Relaxed structures from a DFT study of an N vacancy near the interface of Si3N4 on the polar faces of GaN

They can include metastable forms and reference structures, such as a clean host or a free molecule. Learned potentials proposed many of the starting structures, and made any amorphous part.

A periodic cell (Ga75H21N145Si50, charge +2, net moment 1 μB), relaxed in HSE06:
291
Lattice="11.4786 0 0 -0.4415 11.4701 0 -0.2932 -0.2245 23.9293" pbc="T T T"
H 7.226 10.313 0.037
N 10.171 1.201 0.439
N 0.073 6.576 0.499
N 9.159 4.376 0.649
N 5.913 5.049 0.72
N 3.291 5.668 0.678
N 6.981 1.971 0.779
N 3.804 2.658 0.837
N 0.786 3.562 0.829
N 2.212 8.816 0.803
N 10.547 9.597 0.772
N 4.303 11.083 0.804
N 1.697 0.388 0.858
N 8.292 7.349 0.887
N 5.276 8.093 0.98
N 7.423 10.412 1.019
Ga 8.732 2.478 1.25
Ga 7.759 5.546 1.317
Ga 1.832 6.989 1.257
Ga 10.134 7.803 1.33
Ga 9.248 10.947 1.322
Ga 0.411 1.642 1.358
Ga 5.681 3.179 1.378
Ga 10.936 4.845 1.406
Ga 0.845 10.135 1.387
Ga 6.533 0.28 1.466
Ga 3.369 0.853 1.505
Ga 2.585 4.012 1.489
Ga 3.926 9.353 1.537
Ga 7.033 8.63 1.586
Ga 4.831 6.365 1.698
N 1.742 7.034 3.243
N 0.364 1.724 3.325
N 8.795 2.488 3.252
N 5.648 3.256 3.344
N 10.964 4.812 3.316
N 7.84 5.534 3.282
N 10.116 7.819 3.284
N 9.231 10.922 3.292
N 6.535 0.191 3.407
N 3.473 0.939 3.428
N 2.577 4.015 3.391
N 3.916 9.362 3.439
N 0.824 10.088 3.352
N 4.795 6.327 3.539
N 7.012 8.607 3.479
Ga 9.19 4.266 3.945
Ga 1.679 0.424 3.999
Ga 10.094 1.226 3.989
Ga 7.011 1.991 3.962
Ga 3.909 2.725 4.039
Ga 0.795 3.492 3.995
Ga 6.125 4.998 4.048
Ga -0.034 6.581 3.975
Ga 8.353 7.302 3.994
Ga 2.131 8.831 4.01
Ga 10.533 9.624 3.972
Ga 7.469 10.428 4.021
Ga 3 5.788 4.065
Ga 5.249 8.125 4.131
Ga 4.351 11.159 4.085
N 10.094 1.221 5.944
N 7.006 1.986 5.925
N 0.814 3.504 5.938
N 9.212 4.276 5.898
N -0.05 6.579 5.92
N 8.347 7.331 5.934
N 10.529 9.638 5.923
N 1.689 0.446 5.958
N 3.902 2.743 5.976
N 6.122 5.024 5.97
N 3.015 5.798 5.983
N 5.236 8.103 6.034
N 2.134 8.856 5.952
N 7.459 10.414 5.962
N 4.347 11.158 6.012
Ga 6.566 0.208 6.613
Ga 3.446 0.962 6.63
Ga 0.379 1.725 6.62
Ga 8.765 2.495 6.577
Ga 5.676 3.236 6.606
Ga 2.572 4.009 6.622
Ga 10.979 4.787 6.569
Ga 7.893 5.549 6.569
Ga 4.793 6.297 6.616
Ga 1.705 7.085 6.613
Ga 10.108 7.866 6.584
Ga 7.025 8.625 6.592
Ga 3.89 9.374 6.633
Ga 0.809 10.138 6.616
Ga 9.222 10.909 6.612
N 8.762 2.503 8.528
N 5.67 3.239 8.548
N 10.994 4.796 8.521
N 7.885 5.571 8.498
N 1.716 7.093 8.539
N 10.112 7.903 8.532
N 7.008 8.635 8.527
N 6.552 0.2 8.566
N 3.45 0.969 8.578
N 0.391 1.731 8.584
N 2.579 4.019 8.564
N 4.792 6.293 8.552
N 3.89 9.366 8.563
N 0.819 10.147 8.58
N 9.218 10.912 8.568
Ga 9.21 4.306 9.123
Ga -0.056 6.604 9.137
Ga 8.342 7.359 9.123
Ga 5.241 8.092 9.139
Ga 10.09 1.232 9.187
Ga 6.999 1.984 9.194
Ga 3.901 2.75 9.223
Ga 0.83 3.517 9.235
Ga 6.134 5.02 9.158
Ga 3.014 5.805 9.198
Ga 2.132 8.865 9.227
Ga 7.447 10.407 9.198
Ga 4.325 11.15 9.193
Ga 1.708 0.444 9.274
Ga 10.549 9.679 9.275
N 9.203 4.354 11.046
N 8.348 7.391 11.036
N 10.068 1.253 11.126
N 6.146 4.996 11.105
N 3.008 5.816 11.138
N -0.059 6.646 11.054
N 5.253 8.066 11.073
N 4.29 11.107 11.132
N 1.718 0.434 11.245
N 6.999 1.975 11.162
N 3.903 2.764 11.174
N 0.829 3.537 11.229
N 2.146 8.843 11.18
N 7.428 10.415 11.17
N 10.556 9.749 11.309
Ga 10.965 4.879 11.643
Ga 6.479 0.177 11.747
Ga 8.784 2.576 11.687
Ga 7.875 5.637 11.71
Ga 4.803 6.272 11.682
Ga 10.093 7.908 11.733
Ga 7.005 8.603 11.703
Ga 3.931 9.293 11.739
Ga 0.358 1.716 11.835
Ga 5.672 3.231 11.765
Ga 1.676 7.062 11.812
Ga 3.483 0.971 11.873
Ga 2.608 4.062 11.899
Ga 9.134 11.011 11.852
Ga 0.929 10.119 11.997
H 0.227 1.504 13.381
H 3.679 1.115 13.451
N 8.979 2.967 13.535
N 6.125 0.085 13.6
N 10.805 5.221 13.576
N 8.086 5.793 13.63
N 5.027 6.141 13.573
N 9.994 7.835 13.633
N 6.991 8.316 13.601
N 1.399 7.149 13.737
N 4.06 8.704 13.738
N 2.96 4.301 13.776
N 5.602 3.183 13.892
N 9.035 0.022 13.951
H -0.003 4.555 13.985
N 1.578 9.836 13.961
H 6.57 3.468 14.078
Si 9.167 4.593 14.059
H 4.258 9.641 14.113
Si 8.399 7.436 14.151
Si 5.5 7.644 14.179
Si 4.549 4.704 14.319
Si -0.22 6.854 14.256
H 0.488 2.651 14.42
Si 2.383 8.356 14.47
H 9.338 10.997 14.49
Si 5.69 1.426 14.634
Si 8.885 1.74 14.701
Si 6.982 11.226 14.663
N 0.587 3.395 15.113
Si 2.194 3.933 15.241
N 7.32 1.433 15.338
Si 0.921 10.613 15.262
N 1.566 0.818 15.544
N 9.226 4.325 15.721
N 10.697 10.668 15.674
N 3.421 2.778 15.838
N 10.139 1.845 15.906
N 5.695 7.696 15.894
N 8.461 7.88 15.867
N 4.749 0.612 16.002
N 4.654 4.94 16.041
N -0.4 6.796 16.01
N 6.615 10.241 15.995
Si 10.649 3.468 16.118
N 2.802 8.047 16.166
Si -0.066 0.814 16.291
Si 3.068 1.221 16.287
H 9.071 5.103 16.345
N 1.917 5.256 16.385
Si 7.036 8.623 16.447
Si 4.586 3.46 16.916
Si 9.803 7.593 16.892
Si 4.374 7.96 16.879
N 1.287 10.024 16.903
Si 5.272 10.912 16.957
Si 0.464 5.743 17.135
H 6.7 2.447 17.161
Si 3.397 5.434 17.17
Si -0.362 10.196 17.291
N 4.229 9.61 17.513
N 11.07 4.203 17.575
Si 2.506 9.164 17.6
N 5.987 2.867 17.772
N 2.672 1.339 17.942
H 6.76 6.178 17.856
N 10.304 8.913 17.937
N -0.131 0.305 18.011
N 9.397 6.442 18.088
N 4.035 6.72 18.078
N 3.526 4.014 18.167
N 7.042 8.785 18.17
N 6.734 0.175 18.279
H 2.056 0.627 18.306
H 8.931 2.026 18.287
N 0.589 6.702 18.596
Si 7.916 6.02 18.769
Si 2.808 2.704 18.945
Si 9.974 3.864 18.936
Si 7.31 10.365 18.924
N 9.614 2.17 19.03
N 8.226 4.353 18.997
Si 6.67 3.71 19.225
N 2.109 8.82 19.345
Si 10.336 0.667 19.39
Si 5.794 1.119 19.445
Si 10.555 6.473 19.376
N 8.942 10.659 19.486
Si 10.086 9.275 19.629
Si 4.238 6.218 19.75
Si 6.498 8.084 19.724
Si 1.596 7.233 19.92
N 4.079 2.153 20.029
N 1.459 2.99 20.004
N 5.39 4.781 20.008
N 10.859 4.889 20.04
N 4.5 11.224 20.102
N 2.55 5.821 20.245
N 7.501 6.816 20.25
N 9.894 7.745 20.318
N 4.89 7.835 20.291
N 6.479 2.453 20.405
N 6.618 9.698 20.359
N 2.128 0.274 20.505
Si 1.108 4.607 20.564
N -0.052 9.858 20.602
Si 1.691 10.003 20.602
Si 3.739 0.647 20.84
Si 5 3.356 20.914
Si 4.739 9.586 20.893
Si 1.1 1.551 21.021
N 10.954 0.922 21.083
H -0.407 10.675 21.106
N 0.689 7.307 21.526
Si 8.689 7.33 21.46
H 0.133 8.161 21.485
N 3.081 9.791 21.752
Si 7.247 10.02 21.949
N 8.361 0.21 22.188
N 0.783 4.768 22.284
N 9.546 5.978 22.346
N 8.188 8.674 22.343
N 4.164 3.639 22.4
N 4.067 0.89 22.492
Si 9.811 1.194 22.504
N 10.181 2.956 22.54
N 5.502 10.038 22.465
H 7.59 0.738 22.612
N 1.588 2.169 22.557
Si -0.164 6.179 22.608
H 4.604 6.209 22.575
Si 9.056 4.311 22.797
Si 0.377 3.298 23.037
Si 4.029 10.759 22.994
Si 3.277 2.264 23.07
Si 4.33 5.031 23.415
H 2.004 8.666 23.715
H 10.185 9.367 23.683
H 7.95 7.368 23.819
H 5.002 7.849 23.891

A periodic cell (Ga75H21N145Si50, charge +1), relaxed in HSE06:
291
Lattice="11.4786 0 0 -0.4415 11.4701 0 -0.2932 -0.2245 23.9293" pbc="T T T"
H 7.215 10.31 0.029
N 10.194 1.193 0.469
N 9.111 4.333 0.495
N 0.044 6.575 0.49
N 5.916 5.063 0.718
N 3.289 5.67 0.688
N 6.98 1.962 0.781
N 3.83 2.663 0.84
N 2.203 8.809 0.793
N 10.544 9.596 0.773
N 4.308 11.081 0.783
N 1.697 0.386 0.863
N 0.808 3.564 0.854
N 8.294 7.346 0.871
N 5.274 8.099 0.972
N 7.424 10.409 1.011
Ga 8.726 2.474 1.223
Ga 1.825 6.973 1.236
Ga 10.899 4.829 1.338
Ga 7.762 5.532 1.252
Ga 10.13 7.801 1.325
Ga 9.246 10.939 1.327
Ga 0.429 1.649 1.373
Ga 5.687 3.188 1.362
Ga 0.845 10.132 1.38
Ga 6.525 0.272 1.455
Ga 3.38 0.859 1.476
Ga 2.61 4.015 1.492
Ga 3.92 9.356 1.513
Ga 7.031 8.625 1.572
Ga 4.829 6.367 1.687
N 8.794 2.486 3.235
N 7.844 5.525 3.243
N 1.732 7.027 3.233
N 0.363 1.722 3.333
N 5.649 3.254 3.339
N 10.942 4.806 3.267
N 10.109 7.818 3.279
N 0.818 10.084 3.349
N 9.226 10.918 3.295
N 6.531 0.184 3.401
N 3.471 0.936 3.414
N 2.577 4.012 3.396
N 3.908 9.358 3.424
N 4.792 6.326 3.534
N 7.008 8.602 3.469
Ga 7.008 1.987 3.946
Ga 9.182 4.263 3.927
Ga 1.681 0.421 3.991
Ga 10.089 1.225 3.981
Ga 3.909 2.721 4.03
Ga 0.786 3.497 3.974
Ga 6.128 4.997 4.027
Ga -0.044 6.569 3.951
Ga 8.346 7.291 3.975
Ga 2.124 8.823 3.998
Ga 10.529 9.619 3.969
Ga 7.462 10.421 4.014
Ga 2.997 5.787 4.056
Ga 5.242 8.123 4.118
Ga 4.343 11.155 4.073
N 10.086 1.218 5.939
N 7 1.981 5.915
N 0.804 3.505 5.925
N 9.204 4.272 5.886
N -0.059 6.571 5.905
N 8.337 7.324 5.922
N 2.125 8.851 5.944
N 10.522 9.633 5.921
N 1.682 0.442 5.954
N 3.895 2.739 5.971
N 6.117 5.022 5.957
N 3.007 5.796 5.978
N 5.227 8.1 6.025
N 7.451 10.408 5.957
N 4.338 11.153 6.005
Ga 6.558 0.204 6.604
Ga 3.438 0.959 6.624
Ga 0.372 1.724 6.611
Ga 8.757 2.491 6.569
Ga 5.669 3.234 6.596
Ga 2.563 4.007 6.612
Ga 10.97 4.783 6.563
Ga 7.885 5.544 6.562
Ga 4.786 6.293 6.608
Ga 1.694 7.08 6.607
Ga 10.098 7.859 6.574
Ga 7.016 8.618 6.584
Ga 3.88 9.368 6.626
Ga 0.802 10.134 6.611
Ga 9.214 10.905 6.607
N 8.751 2.499 8.521
N 5.658 3.235 8.54
N 10.982 4.792 8.516
N 7.872 5.564 8.493
N 4.78 6.287 8.547
N 1.703 7.09 8.537
N 10.099 7.898 8.525
N 6.994 8.627 8.52
N 6.541 0.195 8.559
N 3.438 0.966 8.572
N 0.379 1.73 8.58
N 2.567 4.016 8.558
N 3.877 9.358 8.557
N 0.807 10.143 8.577
N 9.207 10.909 8.563
Ga 9.198 4.301 9.122
Ga -0.069 6.6 9.137
Ga 8.329 7.353 9.121
Ga 5.227 8.084 9.142
Ga 10.078 1.23 9.187
Ga 6.987 1.98 9.189
Ga 3.889 2.749 9.221
Ga 0.82 3.516 9.236
Ga 6.12 5.016 9.16
Ga 3.002 5.801 9.202
Ga 2.119 8.861 9.232
Ga 7.436 10.399 9.193
Ga 4.311 11.144 9.183
Ga 1.695 0.44 9.272
Ga 10.536 9.675 9.276
N 9.189 4.347 11.044
N 8.331 7.384 11.033
N 10.053 1.251 11.127
N 6.129 4.989 11.106
N 2.991 5.814 11.144
N -0.076 6.644 11.053
N 5.234 8.056 11.075
N 4.272 11.1 11.116
N 1.701 0.431 11.244
N 6.986 1.97 11.154
N 3.887 2.762 11.169
N 0.818 3.537 11.231
N 2.128 8.844 11.185
N 7.417 10.403 11.161
N 10.539 9.746 11.309
Ga 10.949 4.876 11.648
Ga 6.466 0.167 11.728
Ga 8.767 2.573 11.697
Ga 7.859 5.629 11.712
Ga 4.787 6.261 11.705
Ga 10.073 7.904 11.738
Ga 6.985 8.593 11.708
Ga 3.917 9.289 11.749
Ga 0.344 1.717 11.836
Ga 5.657 3.222 11.776
Ga 1.657 7.062 11.821
Ga 3.471 0.966 11.863
Ga 2.599 4.061 11.921
Ga 9.117 11.009 11.86
Ga 0.908 10.119 12.012
H 3.678 1.105 13.441
H 0.212 1.514 13.382
N 8.951 2.965 13.549
N 6.107 0.041 13.566
N 10.783 5.22 13.576
N 8.066 5.783 13.627
N 5.008 6.118 13.596
N 9.964 7.833 13.636
N 6.961 8.295 13.6
N 1.368 7.16 13.742
N 4.028 8.701 13.738
N 2.957 4.293 13.795
N 9.022 0.015 13.942
N 5.58 3.146 13.874
H -0.02 4.562 13.992
N 1.522 9.849 13.98
H 6.551 3.403 14.083
Si 9.146 4.592 14.071
H 4.239 9.632 14.125
Si 8.371 7.424 14.158
Si 5.467 7.63 14.194
Si -0.249 6.855 14.266
H 0.478 2.673 14.426
Si 4.557 4.667 14.357
Si 2.347 8.374 14.482
H 9.319 10.994 14.493
Si 5.628 1.365 14.61
Si 6.958 11.194 14.638
Si 8.842 1.731 14.711
N 0.57 3.418 15.12
N 7.274 1.394 15.304
Si 2.192 3.928 15.268
Si 0.873 10.626 15.292
N 1.522 0.831 15.571
N 9.222 4.352 15.737
N 10.646 10.696 15.707
N 4.677 0.506 15.921
N 10.096 1.869 15.925
N 3.384 2.765 15.853
N 5.652 7.679 15.904
N 8.431 7.845 15.871
N -0.43 6.781 16.02
N 6.59 10.197 15.952
Si 10.634 3.484 16.12
N 4.711 4.864 16.084
N 2.76 8.096 16.164
Si -0.104 0.843 16.311
Si 3.046 1.208 16.303
H 9.045 5.124 16.365
N 1.957 5.278 16.394
Si 7.006 8.596 16.45
Si 9.753 7.557 16.927
Si 4.333 7.968 16.896
N 1.231 10.053 16.941
Si 5.272 10.898 16.946
Si 4.57 3.375 16.979
H 6.472 2.099 17.12
Si 0.509 5.787 17.133
Si 3.452 5.416 17.207
Si -0.425 10.224 17.322
N 4.212 9.618 17.517
N -0.356 4.173 17.584
Si 2.482 9.196 17.605
N 5.732 2.411 17.75
H 6.756 5.927 17.898
N 10.246 8.923 17.945
N -0.221 0.371 18.042
N 2.668 1.358 17.967
N 9.335 6.396 18.122
N 3.996 6.753 18.093
N 6.816 0.145 18.221
N 3.521 4.022 18.189
N 7.048 8.767 18.165
H 2.119 0.621 18.377
H 8.867 2.119 18.565
N 0.547 6.79 18.559
Si 7.854 5.879 18.872
Si 7.33 10.358 18.901
Si 2.836 2.725 18.983
Si 10.154 3.942 18.99
Si 5.814 1.335 19.209
N 8.468 4.347 19.281
N 2.1 8.858 19.343
N 9.488 2.209 19.38
Si 10.538 6.501 19.363
Si 10.343 0.629 19.506
N 8.959 10.643 19.552
Si 6.483 8.096 19.725
Si 10.106 9.278 19.653
Si 4.195 6.326 19.829
Si 1.533 7.299 19.922
N 5.002 -0.13 19.995
N 4.156 2.275 20.035
N 1.485 3.022 20.044
N 11.011 4.959 20.06
N 5.23 5.095 20.246
N 2.476 5.906 20.247
N 7.478 6.83 20.274
N 9.895 7.755 20.331
N 4.859 7.97 20.26
N 6.659 9.719 20.347
N 2.213 0.337 20.507
N 6.546 2.474 20.476
Si 8.04 3.244 20.508
Si 1.215 4.668 20.609
N 0 9.882 20.583
Si 1.754 10.067 20.592
Si 3.855 0.752 20.804
Si 5.089 3.563 20.804
Si 4.79 9.708 20.818
N 11.034 0.887 21.143
Si 1.172 1.576 21.053
H -0.37 10.661 21.133
Si 8.675 7.327 21.451
N 0.663 7.358 21.57
H 0.121 8.219 21.561
N 3.136 9.848 21.721
Si 7.28 10.035 21.933
N 8.436 0.228 22.197
N 0.825 4.797 22.326
N 9.529 5.919 22.288
N 4.239 3.661 22.399
N 8.212 8.679 22.352
N 5.552 10.11 22.434
N 4.137 0.923 22.481
Si 9.905 1.158 22.56
N 1.67 2.191 22.583
N 10.311 2.913 22.552
Si 9.103 4.199 22.605
Si -0.182 6.179 22.596
H 4.573 6.292 22.632
H 7.668 0.732 22.655
Si 4.067 10.793 22.958
Si 3.375 2.307 23.05
Si 0.469 3.309 23.061
Si 4.342 5.053 23.383
H 1.99 8.658 23.705
H 10.168 9.361 23.684
H 7.959 7.387 23.805
H 4.995 7.838 23.884

A periodic cell (Ga75H21N145Si50, charge +1), relaxed in HSE06:
291
Lattice="11.4786 0 0 -0.4415 11.4701 0 -0.2932 -0.2245 23.9293" pbc="T T T"
H 7.146 10.339 0.018
N 10.136 1.219 0.409
N 9.048 4.386 0.508
N 0.014 6.589 0.489
N 5.839 5.065 0.705
N 3.218 5.68 0.706
N 6.915 1.986 0.784
N 3.742 2.663 0.848
N 0.707 3.567 0.817
N 2.163 8.819 0.798
N 10.501 9.607 0.763
N 4.27 11.088 0.783
N 1.654 0.39 0.865
N 8.241 7.36 0.862
N 5.229 8.101 0.97
N 7.379 10.425 0.997
Ga 8.675 2.496 1.183
Ga 0.365 1.65 1.341
Ga 10.832 4.849 1.335
Ga 7.694 5.55 1.265
Ga 1.774 6.989 1.256
Ga 10.084 7.812 1.312
Ga 9.202 10.964 1.292
Ga 5.615 3.195 1.365
Ga 0.799 10.138 1.38
Ga 6.488 0.29 1.454
Ga 3.331 0.854 1.491
Ga 2.512 4.016 1.483
Ga 3.881 9.364 1.516
Ga 6.988 8.643 1.565
Ga 4.775 6.374 1.694
N 8.754 2.496 3.216
N 7.795 5.536 3.248
N 1.695 7.036 3.244
N 0.323 1.727 3.315
N 5.601 3.262 3.339
N 10.902 4.817 3.266
N 10.07 7.824 3.27
N 0.783 10.088 3.348
N 9.191 10.927 3.273
N 6.496 0.193 3.399
N 3.435 0.937 3.421
N 2.525 4.017 3.388
N 3.875 9.364 3.425
N 4.751 6.331 3.538
N 6.972 8.611 3.463
Ga 6.973 1.997 3.937
Ga 9.143 4.268 3.919
Ga 1.639 0.427 3.986
Ga 10.05 1.233 3.966
Ga 3.864 2.727 4.029
Ga 0.739 3.499 3.972
Ga 6.086 5.002 4.033
Ga -0.083 6.576 3.952
Ga 8.31 7.3 3.973
Ga 2.091 8.831 4.003
Ga 10.491 9.627 3.959
Ga 7.432 10.431 4.006
Ga 2.957 5.788 4.058
Ga 5.21 8.13 4.12
Ga 4.313 11.16 4.077
N 10.062 1.219 5.929
N 6.976 1.984 5.909
N 0.779 3.504 5.923
N 9.18 4.274 5.881
N -0.081 6.572 5.905
N 8.316 7.326 5.92
N 2.105 8.852 5.949
N 10.499 9.635 5.914
N 1.658 0.443 5.952
N 3.87 2.74 5.97
N 6.093 5.023 5.96
N 2.985 5.794 5.979
N 5.207 8.1 6.026
N 7.43 10.409 5.952
N 4.317 11.153 6.008
Ga 6.539 0.205 6.602
Ga 3.416 0.958 6.625
Ga 0.348 1.723 6.609
Ga 8.735 2.492 6.565
Ga 5.647 3.233 6.597
Ga 2.54 4.006 6.615
Ga 10.947 4.783 6.561
Ga 7.864 5.544 6.561
Ga 4.764 6.293 6.612
Ga 1.674 7.078 6.608
Ga 10.078 7.86 6.573
Ga 6.997 8.619 6.584
Ga 3.862 9.369 6.63
Ga 0.78 10.134 6.609
Ga 9.194 10.907 6.601
N 8.744 2.495 8.518
N 5.651 3.231 8.542
N 10.976 4.787 8.515
N 7.866 5.56 8.493
N 1.7 7.082 8.538
N 10.095 7.892 8.525
N 6.99 8.622 8.522
N 6.535 0.191 8.558
N 3.431 0.961 8.575
N 0.373 1.725 8.578
N 2.561 4.011 8.561
N 4.775 6.282 8.55
N 3.875 9.353 8.56
N 0.802 10.137 8.576
N 9.202 10.904 8.559
Ga 9.194 4.295 9.121
Ga -0.072 6.593 9.137
Ga 8.326 7.347 9.122
Ga 5.225 8.078 9.146
Ga 10.072 1.225 9.185
Ga 6.982 1.975 9.189
Ga 3.883 2.743 9.226
Ga 0.816 3.509 9.238
Ga 6.117 5.01 9.163
Ga 3 5.793 9.208
Ga 2.118 8.854 9.229
Ga 7.432 10.396 9.193
Ga 4.308 11.139 9.189
Ga 1.689 0.434 9.273
Ga 10.532 9.669 9.274
N 9.2 4.338 11.044
N 8.345 7.372 11.035
N 10.061 1.241 11.124
N 6.142 4.979 11.112
N -0.06 6.631 11.055
N 5.248 8.043 11.081
N 4.282 11.089 11.124
N 1.708 0.419 11.246
N 6.993 1.96 11.155
N 3.895 2.751 11.177
N 0.831 3.527 11.233
N 3.007 5.799 11.152
N 2.144 8.828 11.18
N 7.425 10.395 11.162
N 10.55 9.735 11.308
Ga 6.475 0.159 11.736
Ga 8.775 2.563 11.695
Ga 10.963 4.863 11.651
Ga 7.874 5.618 11.72
Ga 4.801 6.248 11.717
Ga 10.091 7.891 11.736
Ga 7.002 8.584 11.709
Ga 0.352 1.708 11.84
Ga 5.666 3.211 11.78
Ga 1.675 7.049 11.822
Ga 3.931 9.276 11.754
Ga 3.477 0.954 11.871
Ga 2.612 4.049 11.936
Ga 9.128 10.999 11.861
Ga 0.929 10.101 12.004
H 3.678 1.091 13.446
H 0.224 1.52 13.387
N 8.97 2.951 13.543
N 6.133 0.04 13.58
N 10.818 5.194 13.584
N 8.103 5.769 13.634
N 5.039 6.099 13.611
N 10.009 7.809 13.634
N 7.001 8.281 13.602
N 1.416 7.128 13.748
N 4.076 8.675 13.748
N 2.986 4.273 13.816
N 9.051 -0.001 13.939
N 5.61 3.134 13.887
H 0.011 4.534 14.001
N 1.597 9.812 13.96
H 6.583 3.394 14.08
Si 9.177 4.57 14.077
H 4.279 9.61 14.129
Si 8.414 7.411 14.157
Si 5.514 7.61 14.203
Si -0.203 6.83 14.266
Si 4.588 4.649 14.375
H 0.512 2.671 14.464
Si 2.405 8.333 14.492
H 9.355 10.976 14.48
Si 5.676 1.366 14.63
Si 6.993 11.191 14.644
Si 8.885 1.719 14.711
N 0.606 3.41 15.162
N 7.318 1.388 15.315
Si 2.227 3.919 15.295
Si 0.95 10.61 15.255
N 1.585 0.815 15.53
N 9.243 4.319 15.742
N 10.723 10.661 15.659
N 4.721 0.514 15.946
N 10.156 1.841 15.895
N 3.429 2.77 15.893
N 5.717 7.668 15.912
N 8.485 7.853 15.865
N -0.366 6.771 16.016
N 6.631 10.204 15.969
N 4.751 4.856 16.107
Si 10.658 3.462 16.162
N 2.839 8.036 16.189
Si -0.047 0.81 16.274
Si 3.082 1.203 16.302
H 9.078 5.103 16.357
N 1.996 5.253 16.435
Si 7.061 8.602 16.449
Si 9.827 7.567 16.896
Si 4.413 7.944 16.923
N 1.318 10.025 16.894
Si 4.614 3.373 17.018
Si 5.311 10.903 16.966
H 6.515 2.102 17.194
Si 3.494 5.41 17.23
Si 0.527 5.745 17.155
Si -0.336 10.192 17.276
N 4.268 9.598 17.534
N -0.374 4.205 17.611
Si 2.542 9.171 17.6
N 5.776 2.431 17.814
H 6.816 6.039 17.841
N 10.332 8.906 17.918
N -0.11 0.308 17.992
N 2.656 1.361 17.952
N 9.419 6.417 18.093
N 4.118 6.707 18.138
N 6.825 0.162 18.247
N 7.083 8.778 18.166
H 2.057 0.646 18.336
N 3.584 4.033 18.252
H 8.763 2.141 18.615
N 0.627 6.735 18.592
Si 7.94 5.968 18.789
Si 7.358 10.38 18.897
Si 2.805 2.723 18.967
Si 10.078 3.882 19.026
N 9.661 2.199 19.086
Si 5.844 1.356 19.273
N 8.373 4.406 19.32
N 2.138 8.839 19.338
Si 10.364 0.668 19.375
Si 10.592 6.491 19.374
N 8.989 10.658 19.469
Si 10.131 9.291 19.61
Si 6.52 8.123 19.72
Si 4.32 6.281 19.87
Si 1.626 7.259 19.929
N 5.01 -0.111 20.024
N 4.068 2.241 20.048
N 1.462 3.015 20.029
N 10.976 4.942 20.07
N 7.518 6.851 20.24
N 2.593 5.863 20.292
N 9.922 7.77 20.301
N 4.92 7.925 20.309
N 6.657 9.74 20.339
N 5.494 4.942 20.375
N 2.171 0.319 20.493
N 6.465 2.523 20.618
Si 7.275 4.046 20.598
Si 1.186 4.644 20.611
N -0.002 9.877 20.576
Si 1.74 10.052 20.573
Si 3.801 0.715 20.808
Si 4.799 9.715 20.83
Si 4.942 3.417 20.927
Si 1.114 1.56 21.023
N 10.982 0.909 21.079
H -0.371 10.684 21.088
Si 8.709 7.378 21.437
N 0.702 7.332 21.543
H 0.162 8.196 21.498
N 3.135 9.856 21.699
Si 7.271 10.07 21.928
N 8.372 0.256 22.118
H 7.556 0.837 22.33
N 0.79 4.788 22.323
N 9.529 6.004 22.298
N 8.218 8.724 22.328
N 4.048 3.67 22.414
N 5.535 10.128 22.436
N 4.051 0.93 22.49
Si 9.81 1.218 22.459
N 10.126 2.986 22.471
N 1.532 2.167 22.578
Si 8.933 4.338 22.601
Si -0.187 6.193 22.592
H 4.475 6.27 22.623
Si 0.32 3.312 23.018
Si 4.04 10.805 22.962
Si 3.225 2.279 23.072
Si 4.231 5.053 23.41
H 1.947 8.659 23.71
H 10.136 9.371 23.673
H 7.912 7.385 23.794
H 4.949 7.839 23.882
